Calculated properties

[derived from HSE06, and from the study of a defect (r2SCAN+rVV10, against HSE06's band edges)] Sb₃AsS₆ (Pmc2₁), chlorine on the sulfur site (Cl_{S}): formation energy of the donor in its ionized state for E_F at the bottom of the conduction band = 0.57 eV
[derived from HSE06, and from a hydrogen-like model (on r2SCAN's band mass), and from the study of a defect (r2SCAN, against HSE06's band edges)] FeTiTe (F-43m), Co on Fe's site: formation energy of the donor in its ionized state for E_F at the bottom of the conduction band = 1.06 eV